{"compound": "monoclinic AgCuZn4", "space_group": "C2/m", "system": "under biaxial strain of -1.5% in the (100) plane", "method": "r2SCAN", "DOS within ~0.2 eV of EF [states/eV per atom]": 0.203, "energy difference ΔE with respect to the unstrained lattice [meV atom⁻¹]": 2.535, "direction-averaged in-plane stress σip (positive for tension) [GPa]": -1.614}
{"compound": "hexagonal LiZrPd2", "space_group": "P63/mmc", "method": "r2SCAN", "DOS within ~0.2 eV of EF [states/eV per atom]": 0.472, "isotropic shear modulus μ (Hill approximation) [GPa]": 42.34, "isotropic Young's modulus in the Voigt–Reuss–Hill (VRH) scheme [GPa]": 113.7, "c11 [GPa]": 162.8, "c12 [GPa]": 88.57, "c13 [GPa]": 91.15}
{"compound": "tetragonal Rh3IrAl4", "space_group": "P4/mmm", "system": "at a pressure of 10 GPa", "method": "vdW-DF-C09", "DOS within ~0.2 eV of EF [states/eV per atom]": 0.275}
{"compound": "hexagonal ZrVS2Se2", "space_group": "P-6m2", "method": "r2SCAN+D3(BJ)", "DOS within ~0.2 eV of EF [states/eV per atom]": 0.195, "spin polarization P close to the Fermi level [%]": 58.42, "isotropic shear modulus μ (Hill approximation) [GPa]": 18.45, "isotropic Young's modulus in the Voigt–Reuss–Hill (VRH) scheme [GPa]": 48.54, "c11 [GPa]": 125.7, "c12 [GPa]": 40.35}
{"compound": "tetragonal Lu3Rh2Pt", "space_group": "P4/mmm", "method": "HSE03", "remark": "doubtful", "DOS within ~0.2 eV of EF [states/eV per atom]": 0.453}
{"compound": "tetragonal Cr5Ir", "space_group": "P4/mmm", "system": "under biaxial strain of +1.5% in the (001) plane", "method": "OFR2", "remark": "doubtful", "DOS within ~0.2 eV of EF [states/eV per atom]": 0.699, "spin polarization P close to the Fermi level [%]": 47.62, "maximum site-projected spin moment [Bohr magnetons]": 1.620}
{"compound": "orthorhombic TaNbW2", "space_group": "Pmmm", "system": "ε_biax = +3% in the (001) plane, all other strains zero", "method": "LDA", "DOS within ~0.2 eV of EF [states/eV per atom]": 0.786, "Fermi-surface average of vF [10⁵ m/s]": 6.072}
{"compound": "RhCu6", "space_group": "R-3m", "method": "SCAN", "DOS within ~0.2 eV of EF [states/eV per atom]": 0.352}
{"compound": "cubic Ba2RuFeS6", "space_group": "Fm-3m", "method": "PBEsol", "DOS within ~0.2 eV of EF [states/eV per atom]": 0.936, "spin polarization P close to the Fermi level [%]": -9.23, "maximum site-projected spin moment [Bohr magnetons]": 2.824}
{"compound": "NaCl-type InSb", "system": "at a pressure of 1 GPa", "method": "LDA", "DOS within ~0.2 eV of EF [states/eV per atom]": 0.629, "Fermi-surface average of vF [10⁵ m/s]": 10.09}
{"compound": "Heusler FeCo2Ge", "system": "under biaxial strain of -3% in the (110) plane", "method": "PBEsol+SOC", "remark": "doubtful: the average over energy may be far from the value at the Fermi level itself, and can even change the other way", "DOS within ~0.2 eV of EF [states/eV per atom]": 1.091}
{"compound": "tetragonal PuOs2Ge2", "space_group": "I4/mmm", "method": "PBEsol+SOC", "DOS within ~0.2 eV of EF [states/eV per atom]": 1.560, "maximum site-projected spin moment [Bohr magnetons]": 4.521, "highest atom-resolved orbital moment mL in absolute value [Bohr magnetons]": 2.376}
{"compound": "tetragonal RhPt5Al4", "space_group": "P4/mmm", "method": "HISS", "remark": "doubtful", "DOS within ~0.2 eV of EF [states/eV per atom]": 0.394}
{"compound": "orthorhombic Sc2Zn5Ga", "space_group": "Amm2", "method": "r2SCAN", "DOS within ~0.2 eV of EF [states/eV per atom]": 0.435}
{"compound": "Sc3CoGa3Ge2", "space_group": "P-62m", "method": "OFR2", "DOS within ~0.2 eV of EF [states/eV per atom]": 0.299}
{"compound": "monoclinic MgZn2", "space_group": "C2/c", "system": "ε_biax = +1.5% in the (001) plane, all other strains zero", "method": "r2SCAN", "DOS within ~0.2 eV of EF [states/eV per atom]": 0.253}
{"compound": "Sr2RhCoSi2", "space_group": "P-4m2", "method": "TM", "DOS within ~0.2 eV of EF [states/eV per atom]": 0.511}
{"compound": "Ti5ZnTl2", "space_group": "I4/mmm", "method": "LDA", "DOS within ~0.2 eV of EF [states/eV per atom]": 1.114}
{"compound": "cubic TiAgZn2", "space_group": "Fm-3m", "method": "PBEsol+SOC", "DOS within ~0.2 eV of EF [states/eV per atom]": 0.612, "Fermi-surface average of vF [10⁵ m/s]": 3.397, "isotropic shear modulus μ (Hill approximation) [GPa]": 48.94, "isotropic Young's modulus in the Voigt–Reuss–Hill (VRH) scheme [GPa]": 129.7, "c11 [GPa]": 153.0, "c12 [GPa]": 108.7}
{"compound": "hexagonal Au5Zn", "space_group": "P-62m", "method": "HSE06", "DOS within ~0.2 eV of EF [states/eV per atom]": 0.221}
{"compound": "monoclinic Nb2As2P", "space_group": "Cm", "system": "using the Mo2As2P cell parameters", "method": "HSE12", "DOS within ~0.2 eV of EF [states/eV per atom]": 0.338}
{"compound": "trigonal NiAgCu2Al6", "space_group": "P3m1", "method": "r2SCAN", "DOS within ~0.2 eV of EF [states/eV per atom]": 0.260, "isotropic shear modulus μ (Hill approximation) [GPa]": 66.13, "isotropic Young's modulus in the Voigt–Reuss–Hill (VRH) scheme [GPa]": 167.5, "c11 [GPa]": 212.3, "c12 [GPa]": 84.51, "c13 [GPa]": 55.63}
{"compound": "cubic SrVO3", "space_group": "Pm-3m", "system": "[110]–[001] shear strain: +4.5%", "method": "PBEsol", "DOS within ~0.2 eV of EF [states/eV per atom]": 0.322}
{"compound": "Ta3Cr5", "space_group": "Cmmm", "method": "LDA", "DOS within ~0.2 eV of EF [states/eV per atom]": 0.699}